DFT results

harmonic transition-state theory on rev-vdW-DF2 run on cyclo[C(CH2CH2)CHCHCHCH]* → cyclo[C(CH2CH)CHCHCHCH]* + H* on Ir(100) (remark: this method missed its lab check on barriers) finished: log10 of the forward rate constant in s⁻¹ at 200 °C = 12.5, log10 of the forward rate constant in s⁻¹ at 300 °C = 12.6, log10 of the forward rate constant in s⁻¹ at 400 °C = 12.6, log10 of the reverse rate constant in s⁻¹ at 300 °C, per site at unit coverages = 7.1
harmonic transition-state theory on RPBE//rev-vdW-DF2 run on dissociation step *CCHCHCHCO → *CHCHCHC + *CO on the (100) facet of Rh finished: log10 of the forward rate constant in s⁻¹ at 200 °C = 12.3, log10 of the forward rate constant in s⁻¹ at 300 °C = 12.5, log10 of the forward rate constant in s⁻¹ at 400 °C = 12.7, log10 of the reverse rate constant in s⁻¹ at 300 °C, per site at unit coverages = 2.8
harmonic transition-state theory on RPBE//rev-vdW-DF2 run on RuCl2(CO)3* → RuCl2(CO)2* + CO* on CH3/Ru(0001) (CH3 precoverage = 3.9 nm⁻²), slab cell with a surface area of 1.02 nm² (remark: it may split as it lands; may be too fast, as any rise to the separated fragments isn't counted) finished: log10 of the forward rate constant in s⁻¹ at 200 °C = 8.4, log10 of the forward rate constant in s⁻¹ at 300 °C = 9.1, log10 of the forward rate constant in s⁻¹ at 400 °C = 9.6